Simulation summary

Compound & Symmetry & System & Functional & Remark & Result \\
\hline
ordered Mg$_{0.25}$Hg$_{0.25}$Zn$_{0.25}$Cd$_{0.25}$Te & Cm & -2% equibiaxial strain in (010) & SevenNet-l3i5 (machine-learned potential) & without LO-TO splitting & highest Γ-point phonon frequency 232 cm-1 \\
In$_{2}$Rh & Fm-3m & - & LAK & - & heat of formation -0.4 eV per atom \\
TaRh2 & Cmmm & +1.6% biaxial strain in the (001) plane & r2SCAN-L & - & cell volume per atom 15 Å^3/atom \\
CuPd$_{2}$In & Fm-3m & - & HISS+SOC & - & computed E$_{gap}$ 0.0 eV \\